Computed values

Task: estimate the harmonic transition-state theory on RPBE//rev-vdW-DF2 result for bond scission in CH3OH* to give CH3* and OH* on Mo(110) with a pre-existing CO adlayer of density 7.1 nm⁻² (surface cell area 1.12 nm²) (remark: a lower path, on which other bonds change too, may exist; any barrier to entering the layer is left out).
Answer: log10 of the reaction probability per collision from the gas (300 °C, if the layer doesn't block it) -12.2

Task: estimate the harmonic transition-state theory on RPBE//rev-vdW-DF2 result for the Ru(acac)2(CO)2* → Ru(acac)(CO)2* + acac* step on Ru(0001) with 5.0 CH3 per 100 Å² preadsorbed (1.59 nm² cell, acac: acetylacetonate) (remark: any barrier to entering the layer is left out; may be too fast, as any rise to the separated fragments isn't counted).
Answer: log10 of the reaction probability per collision from the gas (300 °C, if the layer doesn't block it) -38.6

Q: What does harmonic transition-state theory on optB88-vdW//rev-vdW-DF2 give for the reaction Rh(cod)(Cp)* → Rh(cyclo[CCHCHCHCH])(cod)* + H* on Rh(211) precovered with 11.2 H per nm² (1.78 nm² cell, cod: 1,5-cyclooctadiene) (remark: the same calculation in rev-vdW-DF2 missed its lab check on clean surfaces' barriers; may be too fast, as any rise to the separated fragments isn't counted)?
A: The log10 of the reaction probability per collision from the gas (300 °C, if the layer doesn't block it) is 0.0.